DFT results

Q: What does PBE+U give for EuMn2C2 in Fddd, #70?
A: The volume per atom is 12 Å^3/atom.